Calculated properties

* MgCdHg2Se4 (P3m1), P3m1 order with 10% unlike pairs: HSE volume 28.6 Å³/atom
* Ti<sub>3</sub>NbSi<sub>2</sub> (Cmcm): PET-OMat-S (machine-learned potential) volume 15.8 Å³/atom
* CdSnZn2Te4 (I-4), +0.75% biaxial strain in the (001) plane: HSE volume 34.5 Å³/atom
* SiH<sub>4</sub> (C2/c), at 8 GPa: PBEsol+D3(BJ) volume 7.1 Å³/atom
* GaAlSe<sub>3</sub> (Cmc2<sub>1</sub>), +2% uniaxial strain along [001]: BEEF-vdW (remark: doubtful: it relaxed to a cell whose proportions differ from the given one's by over 8%) volume 26.9 Å³/atom
* Cd4SSeTe2 (Cmmm): vdW-DF-cx volume 24.7 Å³/atom
* Ga<sub>7</sub>N<sub>5</sub>P<sub>2</sub> (I-4m2), +1% uniaxial strain along [001]: GGA-PBEsol volume 13.6 Å³/atom
* InGeP (P3m1), +0.75% biaxial strain in the (0001) plane: SG4 volume 24.7 Å³/atom
* MoPd (Pm-3m): MEAM (force field) volume 15.1 Å³/atom
* N (P42/mnm): PET-MAD-S 1.6+D3(BJ) (machine-learned potential) volume 21.6 Å³/atom
* Pb<sub>3</sub>Sn<sub>2</sub>SSe<sub>4</sub> (R3m): PET-OMat-S (machine-learned potential) volume 28.5 Å³/atom
* In<sub>3</sub>Al<sub>2</sub>P<sub>4</sub>Sb (R3m): GGA-PBEsol volume 25.1 Å³/atom
* PdB<sub>2</sub>SiO<sub>6</sub> (R-3): GGA-PBEsol volume 8.7 Å³/atom
* YPdGa (P-62m): GGA-PBEsol volume 19.0 Å³/atom
* Ag2CuAu9 (C2/m), +0.75% biaxial strain in the (100) plane: HSE volume 17.3 Å³/atom
* Mn2C (Pnnm): WC volume 9.4 Å³/atom